First-principles data

With DFT (PBEsol), we obtain for PdPtCu2O4 in P2/m (-3% uniaxial strain along [001]) a density of states within about 0.2 eV of the Fermi level of 0.710 states/eV per atom and a uniaxial stress, positive in tension of -8.713 GPa. Calculations on BaCdBiBr in P4/nmm with r2SCAN meta-GGA yield a density of states within about 0.2 eV of the Fermi level of 0.108 states/eV per atom. Calculations on NiAgBi4 in P4/mmm (on the lattice of NiAgIn4) with DFT (PBEsol) yield a density of states within about 0.2 eV of the Fermi level of 0.312 states/eV per atom. With LAK, we obtain for Cr2CoB2 in Immm a density of states within about 0.2 eV of the Fermi level of 0.690 states/eV per atom. Calculations on ZrSnSSe3 in Cm (+1.6% biaxial strain in the (100) plane, other dimensions held) with rev-vdW-DF2 yield a density of states within about 0.2 eV of the Fermi level of 0.299 states/eV per atom, an energy relative to the unstrained cell of 4.818 meV/atom and a mean in-plane stress, positive in tension of 1.724 GPa. Calculations on Nb3Co in P4/mmm (on the lattice of Nb3Ru) with r2SCAN meta-GGA yield a density of states within about 0.2 eV of the Fermi level of 0.743 states/eV per atom, a mean Fermi velocity of 4.847 10⁵ m/s, a spin polarisation near the Fermi level of 23.12 % and a largest spin moment on one atom of 1.621 μB. Calculations on WCo2Zn in P4/mmm (-0.8% biaxial strain in the (001) plane) with DFT-LDA yield a density of states within about 0.2 eV of the Fermi level of 0.701 states/eV per atom, a mean Fermi velocity of 4.087 10⁵ m/s, an energy relative to the unstrained cell of 1.660 meV/atom and a mean in-plane stress, positive in tension of -2.786 GPa. Calculations on Nb3Mo5 in Imm2 with HSE06 hybrid DFT yield a density of states within about 0.2 eV of the Fermi level of 0.403 states/eV per atom.